Computed values

O interstitial near the Al2SiO5/GaN(0001) interface, 5.4 Å into the GaN from interface 2, the N face, (000-1), of GaN against Al2SiO5, bonded to 4 Ga at charge +2, bonded to 3 Ga at charge -2 by HSE (remark: one site in one model; this method missed its lab check; includes rebonding) → mass-weighted displacement ΔQ between the charge states (0/-2) 9.6 amu^½ Å
amorphous SiO2 with 4.1 F per nm², etch step (*O)3SiF + ClF3(g) → (*O)2SiF2 + *OClF2 (ClF3 breaking the Si-O back bond), at the Si that starts bonded to F at 1.56, O at 1.61, O at 1.62 and O at 1.64 Å, whose 1.64 Å bond breaks, 1.45 nm² cell by r2SCAN+rVV10 (remark: one patch of a glass that a learned potential made; one site of one small amorphous model; the surface is metastable, as it has a lower form; charges from the smooth valence density) → total Bader charge of the atoms that came from the gas (at the transition state) -0.29 e, total Bader charge of the atoms that came from the gas (with the products adsorbed) -0.50 e
decomposition of adsorbed Hf(NH)Cl2 to adsorbed HfCl2 and adsorbed NH on Hf/N-terminated HfN(100) by harmonic transition-state theory on optB88-vdW//rev-vdW-DF2 (remark: the same calculation in rev-vdW-DF2 missed its lab check on barriers) → log10 of the forward rate constant in s⁻¹ (200 °C) -7.3, log10 of the forward rate constant in s⁻¹ (300 °C) -3.7, log10 of the forward rate constant in s⁻¹ (400 °C) -1.2, log10 of the backward rate constant in s⁻¹ (300 °C, per site at unit coverages) 7.5
substitutional Zr at the Si site 3.0 Å below the Co/Si-terminated CoSi(100) surface by RPBE on rescaled rev-vdW-DF2 geometries (remark: the same calculation in rev-vdW-DF2 missed its lab check on pure metals; the clean slab may be magnetic) → substitution energy (Zr taken from solid Zr, Si returned to solid Si) 1.21 eV